First-principles data

r2SCAN+rVV10 predicts that Te(10-10) (P3₁21) on a LaSeF(0001) (P6₃/mmc) substrate has a work of separation of 0.19 J m⁻², a shortest interatomic distance across the interface of 2.68 Å and an interface dipole of 0.04 eV.